Calculated properties

With r2SCAN+rVV10, we obtain for the reaction Y-O-H* + LaCp3 → Y-O-La(C5H5)2* + CpH (next cycle's ligand exchange; following O-H* + YCp3 → O-Y(C5H5)2* + CpH and then O-Y(C5H5)2* + H2O → O-Y(C5H5)(OH)* + CpH and then O-Y(C5H5)(OH)* + H2O → O-Y(OH)2* + CpH; the grafted Y is bonded to three O and one OH of the surface) on (101) face of α-cristobalite (SiO2) bearing 4.9 single silanols (≡Si–OH) per square nanometre (calculated in a cell of 1.63 square nanometers) (remark: a surface group had already gained or lost an atom, unlike in the equation; the starting fragment isn't quite the equation's) an energy of the slab's highest occupied state with respect to vacuum after reaction and desorption of any gaseous byproduct of -5.21 eV, a slab LUMO energy relative to vacuum after the reaction step (any gaseous product removed) of -1.41 eV and a post-step minus pre-step surface dipole moment per cell (outward positive, any released gas excluded) of 0.00 e Å.